At the SevenNet-l3i5 (machine-learned potential) level, Fe3Ni3C2 [P321] (1/1 SL) shows a shear modulus (Hill average) of 61.26 GPa, a Young's modulus (Hill average) of 167.0 GPa, a highest zone-centre vibration of the computed cell of 608.4 cm⁻¹, a Poisson's ratio (Hill average) of 0.363, a longitudinal speed of sound in a polycrystal of 6.134 km/s and a transverse speed of sound in a polycrystal of 2.845 km/s.
According to EAM (force field), WPtAl [P4/nmm] has a shear modulus (Hill average) of 37.45 GPa, a Young's modulus (Hill average) of 102.8 GPa, an elastic constant C11 of 191.8 GPa, an elastic constant C12 of 84.41 GPa, an elastic constant C13 of 124.4 GPa and an elastic constant C33 of 162.7 GPa.
According to PET-MAD-S 1.6 (machine-learned potential), Hf4CN2 [I-4m2] has a shear modulus (Hill average) of 146.8 GPa, a Young's modulus (Hill average) of 350.9 GPa, an elastic constant C11 of 428.8 GPa, an elastic constant C12 of 74.81 GPa, an elastic constant C13 of 76.22 GPa and an elastic constant C33 of 411.8 GPa.
At the MACE-MPA-0 (machine-learned potential) level, HfTiAg2 [Pmm2] (3/3 SL) shows a shear modulus (Hill average) of 46.70 GPa, a Young's modulus (Hill average) of 124.1 GPa, a Poisson's ratio (Hill average) of 0.329, a longitudinal speed of sound in a polycrystal of 4.284 km/s, a transverse speed of sound in a polycrystal of 2.164 km/s and an elastic Debye temperature of 273.6 K.
According to PET-OMat-S (machine-learned potential), Ti4GeB2P [P-6m2] has a shear modulus (Hill average) of 81.99 GPa, a Young's modulus (Hill average) of 205.2 GPa, an elastic constant C11 of 218.4 GPa, an elastic constant C12 of 86.24 GPa, an elastic constant C13 of 96.53 GPa and an elastic constant C33 of 245.1 GPa.
At the EAM (force field) level, MoPdPt [Cmme] (2 + 2 superlattice) shows a shear modulus (Hill average) of 35.69 GPa, a Young's modulus (Hill average) of 100.1 GPa, a Poisson's ratio (Hill average) of 0.402, a longitudinal speed of sound in a polycrystal of 3.917 km/s, a transverse speed of sound in a polycrystal of 1.583 km/s and an elastic Debye temperature of 214.3 K.
At the SG4 level, Hg2SeS [P-4m2] (1 + 1 superlattice) shows a shear modulus (Hill average) of 13.95 GPa, a Young's modulus (Hill average) of 38.56 GPa, a Poisson's ratio (Hill average) of 0.382, a longitudinal speed of sound in a polycrystal of 3.061 km/s, a transverse speed of sound in a polycrystal of 1.336 km/s and an elastic Debye temperature of 149.3 K.
According to SevenNet-l3i5 (machine-learned potential), ScNiGa [Imma] has a shear modulus (Hill average) of 47.07 GPa, a Young's modulus (Hill average) of 124.6 GPa, a highest zone-centre vibration of the computed cell of 314.1 cm⁻¹, a Poisson's ratio (Hill average) of 0.324, a longitudinal speed of sound in a polycrystal of 5.393 km/s and a transverse speed of sound in a polycrystal of 2.753 km/s.